At the MS-B86bl level, ε-molybdenum trioxide (-0.5% biaxial strain in the (001) plane) shows a median optical excitation energy of 5.658 eV.
At the r2SCAN+D3(BJ) level, CN₆O in Pnma, orthorhombic (at 1 GPa) shows a median optical excitation energy of 6.742 eV.
According to r2SCAN, cesium lead iodide in Cmcm, orthorhombic (-0.8% biaxial strain in the (001) plane) has a median optical excitation energy of 5.092 eV, a ΔE vs. the undeformed cell of 0.469 meV per atom and an average in-plane normal stress (+ tensile, − compressive) of -0.184 GPa.
According to rev-vdW-DF2, CoCl3 in P-31m has a median optical excitation energy of 3.177 eV and a ΔE relative to C2/m of 4.90 meV per atom.
According to PBEsol, Rb₂InBiBr₆ in Fm3̄m, cubic (on the lattice of Rb2InBiI6) has a median optical excitation energy of 3.808 eV.
At the r2SCAN level, Tl₆WO₁₂ in R3̄, rhombohedral (+4.5% shear strain between [11-20] and [0001]) shows a median optical excitation energy of 4.618 eV, a ΔE vs. the undeformed cell of 4.280 meV per atom and a shearing stress of 2.221 GPa.
At the PBEsol level, CaGeP₂O₈ in C2/c, monoclinic shows a median optical excitation energy of 11.23 eV.
At the r2SCAN level, Na₂CdBr₄ in Cmmm, orthorhombic (-0.75% uniaxial strain along [001]) shows a median optical excitation energy of 8.844 eV, a ΔE vs. the undeformed cell of 0.206 meV per atom and a uniaxial stress (tension positive) of -0.246 GPa.
According to mBJ, InAl₂As₃ in Cc, monoclinic has a median optical excitation energy of 4.664 eV.
According to mBJ, SnGeO₂ in Pc, monoclinic has a median optical excitation energy of 5.074 eV.
At the PBEsol+D3(BJ) level, chalcopyrite magnesium silicon arsenide in I4̄2d, tetragonal (+2.25% shear strain between [100] and [001]) shows a median optical excitation energy of 3.969 eV, a ΔE vs. the undeformed cell of 1.481 meV per atom and a shearing stress of 0.936 GPa.
According to r2SCAN, Ga4Al2N5P in Cm (at 4 GPa) has a median optical excitation energy of 7.228 eV.
At the PBEsol level, GeZrO₃ in Pm3̄m, cubic shows a median optical excitation energy of 4.402 eV.
According to OFR2, BaAgPO₄ in I4̄, tetragonal has a median optical excitation energy of 9.956 eV.
According to rev-vdW-DF2, Ni₂Se₃ in Cmcm, orthorhombic has a median optical excitation energy of 1.482 eV.
According to r2SCANh, Na₂TaVS₄ in P6̄m2, hexagonal has a median optical excitation energy of 3.779 eV.